DFT results

Q: What does HSE06 on r2SCAN geometries give for an O atom (bonded to 2 Ga and 1 Zn; 3.21 Å from the defect) at interstitial H (charge -1; as H on metal; nearest metals Zn at 1.6 Å, Zn at 1.8 Å, In at 2.7 Å, Zn at 3.2 Å and Zn at 3.6 Å) in a-InGaZnO$_4$ (cooling rate 270 K/ps) (remark: such values missed their lab check; a learned potential made the glass; the structure isn't a minimum in HSE06; usually not the lowest form at this charge)?
A: The quadrupole coupling C_Q of ¹⁷O is 4.75 MHz.